Calculated properties

r2SCAN meta-GGA run on Dy2GeO5 (space group C2/c) finished: average electron effective mass = 0.45 mₑ
r2SCAN meta-GGA run on CuGa3 (space group P4/mmm) finished: C_abs/V of a small sphere in water (400–700 nm) = 3.7 μm²/μm³, C_abs/V of a small sphere in water (700–1350 nm) = 1.1 μm²/μm³
r2SCAN+rVV10 run on monoclinic SrAg₃Sb₂ (space group C2/m, monoclinic) finished: CIELAB lightness L* = 73, a* = 1, CIELAB b* = -3, C* = 3
r2SCAN meta-GGA run on CaRh6GeAs3 (space group P-6m2) finished: modulus of elasticity in shear = 71.3 GPa, modulus of elasticity = 190 GPa, Poisson coefficient = 0.33, density = 9.32 g/cm^3, modulus of hydrostatic compression = 186 GPa, universal elastic anisotropy index = 0.14
HSE06 hybrid DFT run on monoclinic Fe₃O₂(PO₄)₂ (space group P2₁/c, monoclinic) finished: computed bandgap = 2.1 eV
r2SCAN meta-GGA run on ZrPt6Zn (space group P4/mmm) finished: total DOS at the Fermi energy calculated with SOC = 0.70 per eV per atom, atomisation energy per atom including spin-orbit effects = 5.49 eV per atom
r2SCAN meta-GGA run on orthorhombic Sc₂AgZn (space group Pmma, orthorhombic) finished: nearest-neighbour Sc–Zn distance = 2.85 Å, nearest-neighbour Sc–Ag distance = 2.92 Å
r2SCAN+rVV10 run on monoclinic RbLuMgTe₃ (space group P2₁/m, monoclinic) finished: nearest-neighbour Mg–Te distance = 2.71 Å, nearest-neighbour Lu–Te distance = 2.97 Å, nearest-neighbour Rb–Te distance = 3.62 Å
r2SCAN meta-GGA run on tetragonal YThPd₆ (space group P4/mmm, tetragonal) finished: C_abs/V of a small sphere in water (400–700 nm) = 7.4 μm²/μm³, C_abs/V of a small sphere in water (700–1350 nm) = 2.2 μm²/μm³
r2SCAN meta-GGA run on tetragonal NbRhIrIn (space group I4̄m2, tetragonal) finished: resistivity–mean free path product along the worst axis = 47.8 ×10⁻¹⁶ Ω m²
r2SCAN meta-GGA run on rhombohedral Ti₄SnC₂ (space group R3̄m, rhombohedral), Mössbauer hyperfine parameters of 119Sn finished: Sn isomer shift δ (vs. CaSnO₃ or SnO₂) = 2.04 mm/s, Sn quadrupole splitting = 2.50 mm/s, Vzz at the Sn nucleus = -30.2 ×10²¹ V/m², asymmetry parameter of the electric field gradient at Sn = 0.00
r2SCAN meta-GGA run on tetragonal Hf₂NbIr (space group P4/mmm, tetragonal) finished: total DOS at the Fermi energy calculated with SOC = 0.93 per eV per atom, atomisation energy per atom including spin-orbit effects = 6.71 eV per atom
r2SCAN meta-GGA run on orthorhombic NiIr₂Zn₈ (space group Immm, orthorhombic), Mössbauer hyperfine parameters of 193Ir finished: isomeric shift of iridium referred to Ir metal = 0.02 mm/s
r2SCAN meta-GGA run on Ta6CrRu3 (space group P21/m) finished: nearest-neighbour Ta–Cr distance = 2.65 Å, nearest-neighbour Ta–Ru distance = 2.67 Å, shortest Ta–Ta bond length = 2.74 Å
r2SCAN meta-GGA run on Fr3Am(PO4)2 (space group P-3m1) finished: ΔEf = -2.6 eV per atom
r2SCAN + SOC run on triclinic C₁₅H₁₂Cl₂N₂O₂ (space group P1̄, triclinic) finished: spin-splitting energy ΔE (VB) = 0.00 meV, valence-band spin-splitting coefficient α = 0.00 eV Å, spin-orbit-induced spin splitting in the conduction band = 0.00 meV, conduction-band spin-splitting constant α = 0.00 eV Å